First-principles data

Q: What does PBE give for lutetium niobate in P2$_{1}$ (remark: doubtful)?
A: The hole mass (harmonic mean over directions) is 2.239 m_e.

Q: What does LDA give for a 2D slab of SSe$_{3}$W$_{2}$ in Cm (2-layer)?
A: The hole mass (harmonic mean over directions) is 1.182 m_e.

Task: estimate the r²SCAN result for a 2D slab of O$_{6}$Sn$_{5}$Zn in Pm (layer number N = 1).
Answer: hole mass (harmonic mean over directions) 2.440 m_e

Task: estimate the r²SCAN result for AgBa$_{2}$F$_{6}$Li in Fm$\bar{3}$m (remark: doubtful).
Answer: hole mass (harmonic mean over directions) 3.602 m_e